Calculated properties

HBr adsorbed on bare Rh(111), coverage 1.01 per nm², intact by vdW-DF2 (remark: at best metastable, as a reacted form is lower in r2SCAN+rVV10) -> shortest bond length between an Br atom of the adsorbate and an Rh atom of the surface 2.94 Å